First-principles data

| crystal | symmetry | system | theory | remark | result |
|---|---|---|---|---|---|
| Ru(0001) with adsorbed SiFCH3 | - | - | optB88-vdW//rev-vdW-DF2 | the same calculation in rev-vdW-DF2 missed its lab check | ΔEf [CH4(g)/SiH4(g)/HF(g)/H2(g) reference] -2.44 eV |
| polar orthorhombic (Pca21) HfO2 with Al on 3.12% of the cation sites and Nb on 3.12% of the cation sites | - | no applied stress, one SQS realization with cell contents Hf30AlNbO64 | HSE06 | not checked against measurements | isotropic aggregate bulk modulus, (KV + KR)/2 205 GPa; shear modulus (Voigt–Reuss–Hill average) 112 GPa |
| Mo(110) + 3.6 Cl nm⁻² (terrace) | - | etch step *MoO2 + *Cl → MoO2Cl(g) (the Mo is an adatom, and takes Cl from the terrace), 1.12 nm² surface cell | transition-state theory on RPBE//r²SCAN+rVV10 | not checked against measurements; a higher saddle may lie on the way; the products lie above the transition state | log10[k(25 °C)/s⁻¹] for crossing the barrier 7.3; log10[k(250 °C)/s⁻¹] for crossing the barrier 9.6; log10[k(600 °C)/s⁻¹] for crossing the barrier 10.9 |
| amorphous InGaZnO4 generated with a cooling rate of 3 K/ps | - | In atom (with a share of the trapped electrons; neighbours O at 2.17, 2.18, 2.32, 2.37 and 2.44 Å; nearest metal Zn at 2.65 Å; 1.87 Å from the defect) at an O vacancy (charge 0; the missing O was bonded to 2 In, 1 Ga and 1 Zn; nearest metals Zn at 1.5 Å, In at 1.9 Å, Ga at 2.1 Å, In at 3.0 Å and Ga at 3.6 Å) | r²SCAN | such values missed their lab check, which had only other elements; a learned potential made the glass; includes a lasting rearrangement of the glass | QCC C_Q for In-115 -235 MHz; quadrupolar asymmetry 0.66 |
| amorphous indium gallium zinc oxide with an atomic ratio of In:Ga:Zn = 2:1:1 | - | Zn atom (bonded to 4 O; 3.19 Å from the defect) at an O vacancy holding one H (charge +1; as H on metal; the missing O was bonded to 2 Ga and 1 Zn; nearest metals Ga at 1.9 Å, Zn at 1.9 Å, Ga at 2.4 Å, Ga at 2.4 Å and Ga at 3.4 Å) | r²SCAN | such values missed their lab check; a learned potential made the glass | electric quadrupole interaction constant C_Q(⁶⁷Zn) -4.7 MHz; quadrupolar asymmetry 0.78 |
| CF3C(O)O* → CF3* + CO2* on Ir(211) | - | - | RPBE//rev-vdW-DF2 | not checked against measurements | reaction energy with each species adsorbed separately 0.11 eV |
| RhAl(110) slab with one F atom substituted at the Rh site 4.3 Å below its Al/Rh-terminated surface | - | - | RPBE on rescaled rev-vdW-DF2 geometries | the same calculation in rev-vdW-DF2 missed its lab check on pure metals | energy to replace one rhodium atom with fluorine, referred to gaseous HF less half a molecule of H2 and to solid rhodium 3.44 eV |
| an isolated pair of neutral Sr and Cs atoms | - | lowest electronic state found, relative to the separate atoms | scalar-relativistic Hartree-Fock | not checked against measurements | E_int at R = 0.8 Å 638.3 eV; E_int at R = 0.9 Å 415.6 eV; E_int at R = 1 Å 284.6 eV; E_int at R = 1.1 Å 201.1 eV; E_int at R = 1.2 Å 144.4 eV; E_int at R = 1.3 Å 104.7 eV |
| zinc-blende InP | - | In-site Ag | HSE06 | - | shortest Ag–P separation, defect charge 0 2.47 Å; Δr(Ag) from the lattice site, q = 0 0.02 Å; shortest Ag–P separation, defect charge -1 2.47 Å; Δr(Ag) from the lattice site, q = -1 0.01 Å; shortest Ag–P separation, defect charge -2 2.46 Å; Δr(Ag) from the lattice site, q = -2 0.00 Å |
| hydroxylated hexagonal La2O3(0001), with 10.0 OH per nm² | - | (dimethylamino)trimethylsilane adsorbed, 1.20 nm² cell | optB88-vdW//r²SCAN+rVV10 | not checked against measurements; the slab has a lower form; the surface has many forms, and lower ones may exist | energy change on adsorption of the intact molecule (negative if bound) -0.88 eV |
| rutile TiO2 | - | Ti-site W, charge +1, spin 1/2, about D2h symmetry, nucleus: W with 6 O at 1.91 to 1.98 Å, part of the defect and with the most spin | DD-PBE0 on HSE06 geometries | transition-metal guests' couplings missed their lab check; much of the isotropic part may be the PAW potential's error; the PAW potential made test molecules' isotropic parts too large; the orbital term is left out, and may be large; the isotropic part lacks core polarization | ¹⁸³W isotropic hyperfine coupling constant -90.2 MHz |
| gas-phase reaction YCl3(NH2Me) → YCl3 + MeNH2 | - | - | a collision-limit estimate on ωB97M-V//PBE0-D3(BJ) | not checked against measurements | maximum possible log10 k∞ at 200 °C, k∞ in s⁻¹ 0.6; maximum possible log10 k∞ at 300 °C, k∞ in s⁻¹ 3.6; maximum possible log10 k∞ at 400 °C, k∞ in s⁻¹ 5.7 |
| CsCl-type AlNi | - | Ni-site Mg | r²SCAN | not checked against measurements | isotropic elastic dipole (positive for lattice expansion) 10.1 eV |
| amorphous SiBCN with 8% H (modelled as Si28B24N54C8H10) | - | reaction B-N + HF → B-F + H-N of one molecule with one B-N bond, at one 1.45 Å bond picked for a low transition state and for a low product, with the attacked B bonded to 3 N, and the leaving N to 1 H and 2 B at angles of 104° and 118° to the bond | r²SCAN on r²SCAN+rVV10 geometries | the same calculation in r2SCAN+rVV10 missed its lab check on reaction energies; the glass is a bond-switching model; this glass's gap and easiest reactions may be those of defects; the attacked bond doesn't fully break | reaction energy ΔE referenced to the isolated molecule and the bare glass, negative if favorable -2.56 eV |
| amorphous indium gallium zinc oxide with an atomic ratio of In:Ga:Zn = 2:2:1 | - | O atom (neighbours Ga at 1.81 Å (which has 4 O), Zn at 1.91 Å (4 O), In at 2.11 Å (6 O)), undefected host, quenched structure no. 3 | r²SCAN | not checked against measurements; a learned potential made the glass | O 1s binding energy shift in the initial-state approximation, relative to the O mean in the pristine film -0.30 eV |
| pyridine adsorbed on amorphous SiO2 with 4.1 F per nm² | - | coverage 0.69 per nm², intact | r²SCAN+rVV10 | one small patch, and a learned potential made the glass; the surface is metastable, as it has a lower form | adsorption-induced deformation energy of the surface 1.05 eV; E(adsorbate in adsorbed geometry) − E(relaxed free adsorbate) 0.02 eV; interaction energy between the distorted adsorbate and distorted surface -1.75 eV; nonlocal dispersion contribution to the adsorption energy -0.27 eV |
| Co(CH2CHCH2) on the Co/Si-terminated (100) surface of CoSi at an initial SiCl coverage of 8.5 nm⁻² | - | surface cell area 1.17 nm² | rev-vdW-DF2 | this method missed its lab check on clean surfaces; the search may have missed a lower arrangement of the layer | E_form (ref. Co(s), CH4(g), H2(g)) 3.06 eV; adsorption energy difference from the bare surface (positive if weaker) 0.70 eV |
| amorphous Ga-Zn mixed oxide with a molar Ga-to-Zn ratio of 1:2 | - | Ga atom (bonded to 4 O; 3.98 Å from the defect) at an O vacancy (charge 0; the missing O was bonded to 1 Ga and 2 Zn; nearest metals Ga at 1.5 Å, Zn at 1.6 Å, Zn at 2.0 Å, Ga at 3.1 Å and Zn at 3.6 Å) | HSE06 on r²SCAN geometries | such values missed their lab check; a learned potential made the glass; the sign means little, as η is near 1 | gallium-71 quadrupolar coupling C_Q -20.8 MHz |
| Cu2O(100) with 5.6×10¹⁴ cm⁻² bridging OH (copper native oxide model) | - | reaction O-H* + Hf(NMe2)4 → O-Hf(NMe2)3* + HNMe2 (Hf(NMe2)4 = tetrakis(dimethylamido)hafnium) at a full inhibitor layer of butylphosphonic acid (bound by BuPO3H2 + OH* → PC4H10O3* + H2O; 5.6 per nm²), less one molecule per cell,, at a gas pressure of 10 Pa, in a 1.43 nm² simulation cell | transition-state theory on HSE06-D3(BJ)//r²SCAN+rVV10 | not checked against measurements; a surface atom is drawn up, over an unknown barrier; from a constrained structure, not a true saddle; the final products' energy is unknown; the reference layer relaxed to a lower form; with estimated vibrations | log10(net TOF / s⁻¹) at 150 °C, without competing reactions -86.9; log10(net TOF / s⁻¹) at 250 °C, without competing reactions -71.3; log10(net TOF / s⁻¹) at 350 °C, without competing reactions -60.7 |
| zinc-blende GaAs | F-43m | interstitial H, charge -1, C3v symmetry, local vibrational mode: the highest of 2, mainly a stretch of Ga-H | r²SCAN | the neighbours' giving way would lower it by roughly 2% | 1D anharmonic fundamental frequency along this mode 1456 1/cm; anharmonic first-overtone frequency 2856 1/cm; ν_anh(0→1) with D replacing H 1046 1/cm; anharmonic H/D frequency ratio 1.392; relative anharmonic shift from the harmonic wavenumber -3.8 % |
| monoclinic ZrO2 | P2_1/c, no. 14 | interstitial C, defect charge +1, electron spin 1/2, point symmetry ~C1 | DD-PBE0 on HSE06 geometries | this charge is never the stable one | total net spin on carbon atoms 0.56 electrons; total net spin on oxygen atoms 0.29 electrons; total net spin on zirconium atoms 0.15 electrons |
| gas-phase dissociation ZnH(NEtMe) → ZnH + NEtMe | - | - | ωB97M-V//ωB97X-D3(BJ) | not checked against measurements | bond dissociation energy D_0 2.98 eV |
| gas-phase reaction Si(tBu)Cl3 → SiHCl3 + Me2C=CH2 | - | - | r²SCAN-D4//PBE0-D3(BJ) | not checked against measurements | single-step barrier height in enthalpy at 298 K 319.0 kJ/mol |
| one H atom captured in an O vacancy in a-InGaZnO_x (In:Ga:Zn = 5:1:6) | - | -1 charge state, H–In and H–Zn bond lengths 1.85 and 1.87 Å, shortest H···O distance 2.67 Å | r²SCAN | a learned potential made the glass; this method's wavenumbers just missed their lab check | highest harmonic wavenumber of H 1404 1/cm; H Bader charge -0.43 e |